DFT results

* V2Ru3Ir [P2/m, No. 10]: DFT-r2SCAN free-carrier plasma frequency 5.14 eV, vF,rms 4.20 ×10⁵ m/s, interconnect figure of merit ρλ 8.82 ×10⁻¹⁶ Ω m², lowest Drude plasma frequency 3.48 eV, maximum plasma energy ħω_p 6.51 eV, product of resistivity and electron mean free path along the most favourable axis 5.65 ×10⁻¹⁶ Ω m²
* pyrite-type iridium(IV) oxide: DFT-r2SCAN free-carrier plasma frequency 3.13 eV, vF,rms 2.77 ×10⁵ m/s, interconnect figure of merit ρλ 14.7 ×10⁻¹⁶ Ω m², current spin polarization -3 %
* LiSc3I8 [R-3m, No. 166]: r2SCAN+rVV10 free-carrier plasma frequency 1.61 eV, vF,rms 3.61 ×10⁵ m/s, interconnect figure of merit ρλ 70.4 ×10⁻¹⁶ Ω m², lowest Drude plasma frequency 0.46 eV, maximum plasma energy ħω_p 1.95 eV, product of resistivity and electron mean free path along the most favourable axis 48.3 ×10⁻¹⁶ Ω m²
* IrPd4Zn5 [P4/mmm, No. 123]: DFT-r2SCAN free-carrier plasma frequency 5.66 eV, vF,rms 8.23 ×10⁵ m/s, interconnect figure of merit ρλ 13.2 ×10⁻¹⁶ Ω m², lowest Drude plasma frequency 4.63 eV, maximum plasma energy ħω_p 6.11 eV, product of resistivity and electron mean free path along the most favourable axis 11.0 ×10⁻¹⁶ Ω m²
* MnNiCu2 [I-4m2, No. 119]: DFT-r2SCAN free-carrier plasma frequency 6.34 eV, vF,rms 7.09 ×10⁵ m/s, interconnect figure of merit ρλ 9.47 ×10⁻¹⁶ Ω m², lowest Drude plasma frequency 5.99 eV, maximum plasma energy ħω_p 6.99 eV, product of resistivity and electron mean free path along the most favourable axis 7.23 ×10⁻¹⁶ Ω m²
* Mg16Al12Ge [R3m, No. 160]: DFT-r2SCAN free-carrier plasma frequency 3.77 eV, vF,rms 5.72 ×10⁵ m/s, interconnect figure of merit ρλ 22.2 ×10⁻¹⁶ Ω m², lowest Drude plasma frequency 3.64 eV, maximum plasma energy ħω_p 3.84 eV, product of resistivity and electron mean free path along the most favourable axis 21.7 ×10⁻¹⁶ Ω m²
* La3Co2In3 [P-62m, No. 189]: DFT-r2SCAN free-carrier plasma frequency 2.07 eV, vF,rms 2.99 ×10⁵ m/s, interconnect figure of merit ρλ 36.9 ×10⁻¹⁶ Ω m², lowest Drude plasma frequency 1.39 eV, maximum plasma energy ħω_p 2.99 eV, product of resistivity and electron mean free path along the most favourable axis 18.0 ×10⁻¹⁶ Ω m²
* Sc2Rh5InGe2 [P4/mbm, No. 127]: DFT-r2SCAN free-carrier plasma frequency 3.04 eV, vF,rms 4.14 ×10⁵ m/s, interconnect figure of merit ρλ 24.5 ×10⁻¹⁶ Ω m², lowest Drude plasma frequency 1.43 eV, maximum plasma energy ħω_p 4.85 eV, product of resistivity and electron mean free path along the most favourable axis 10.0 ×10⁻¹⁶ Ω m²
* Li6CrH8 [Fm-3m]: DFT-r2SCAN free-carrier plasma frequency 1.55 eV, vF,rms 2.88 ×10⁵ m/s, interconnect figure of merit ρλ 62.8 ×10⁻¹⁶ Ω m², current spin polarization 100 %
* Pt12In3Ge [P4/mmm, No. 123]: DFT-r2SCAN free-carrier plasma frequency 3.46 eV, vF,rms 3.22 ×10⁵ m/s, interconnect figure of merit ρλ 14.4 ×10⁻¹⁶ Ω m², lowest Drude plasma frequency 3.03 eV, maximum plasma energy ħω_p 3.65 eV, product of resistivity and electron mean free path along the most favourable axis 13.1 ×10⁻¹⁶ Ω m²
* CuSn2S4 [Fd-3m, No. 227]: DFT-r2SCAN free-carrier plasma frequency 3.21 eV, vF,rms 4.44 ×10⁵ m/s, interconnect figure of merit ρλ 22.4 ×10⁻¹⁶ Ω m²
* Ca3ScAg4 [P4/mmm]: DFT-r2SCAN free-carrier plasma frequency 5.29 eV, vF,rms 5.68 ×10⁵ m/s, interconnect figure of merit ρλ 11.0 ×10⁻¹⁶ Ω m², lowest Drude plasma frequency 5.09 eV, maximum plasma energy ħω_p 5.38 eV, product of resistivity and electron mean free path along the most favourable axis 10.6 ×10⁻¹⁶ Ω m²